Computed values

HSE06 run on Sn8Ge2S9Se in P1, neutral S vacancy (site 9 of 9), 40-atom cell finished: calculated E_LUMO − E_HOMO = 0.000 eV
PBEsol run on Mg5VO6 in C2/m, monoclinic, N-for-O substitution (N_O) (site 2 of 2), 1 in 18 finished: calculated E_LUMO − E_HOMO = 0.000 eV
r²SCAN run on In3Ga2Sb5 in Cm, monoclinic, Ge-for-Ga substitution (GeGa), 1 in 6 finished: calculated E_LUMO − E_HOMO = 0.000 eV
r2SCAN+D4 run on AlB3N4 in R3m, rhombohedral, As-for-N substitution (AsN) (site 2 of 4), 25% As finished: calculated E_LUMO − E_HOMO = 0.000 eV
AM05 run on In2Ga5Sb7 in P1, triclinic finished: calculated E_LUMO − E_HOMO = 0.050 eV
rVV10 run on 2H-MoTe2 in P63/mmc, Hf substituting for Mo, 1 in 8 (remark: doubtful) finished: calculated E_LUMO − E_HOMO = 0.056 eV
SOGGA run on Sn6Ge3Si5 in Cm, monoclinic, Al-for-Sn substitution (AlSn) (site 3 of 6), 1 in 18 finished: calculated E_LUMO − E_HOMO = 0.000 eV
HSE06 run on In3AlSb4 in Cm, monoclinic, Sn-for-Sb substitution (SnSb) (site 7 of 8), 1 in 16 finished: calculated E_LUMO − E_HOMO = 0.000 eV
rVV10 run on La2PbCl2 in P-3m1, neutral Pb vacancy, 30-atom cell finished: calculated E_LUMO − E_HOMO = 0.000 eV
HSE06 run on In2NP in Cm, monoclinic, neutral In vacancy (VIn) (site 1 of 6), 36-atom cell finished: calculated E_LUMO − E_HOMO = 0.000 eV
rVV10 run on Sb13SeTe21 in R3 (remark: doubtful: the moment doesn't fit the electron count, so bands are partly filled on this k-mesh) finished: calculated E_LUMO − E_HOMO = 0.000 eV
r²SCAN run on Mo3Te4 in R-3, Ag substituting for Mo, 1 in 12 finished: calculated E_LUMO − E_HOMO = 0.000 eV